1. amorphous InGaZnO4, metal with the most spin at an O vacancy (charge +1): LAK on r²SCAN geometries (remark: not checked against measurements; a learned potential made the glass; the isotropic part lacks core polarization; such forms are almost never the stable ones; most sites may ionize in a larger cell; some sites ionize in HSE06) isotropic ¹¹⁵In hyperfine coupling (mean over 24 sites where that is In) 2943 MHz, Fermi-contact term of the ¹¹⁵In hyperfine interaction (lowest value among 24 sites where that atom is In) 945 MHz, maximum isotropic ¹¹⁵In hyperfine coupling constant among 24 sites where that atom is In 4790 MHz, scatter (1σ) of the isotropic ¹¹⁵In hyperfine coupling (over 24 sites where that is In) 1112 MHz, isotropic ¹¹⁵In hyperfine coupling (mean over the 16 sites where it's bonded to 4 O) 3299 MHz, isotropic ¹¹⁵In hyperfine coupling (mean over the 8 sites where it's bonded to 5 O) 2230 MHz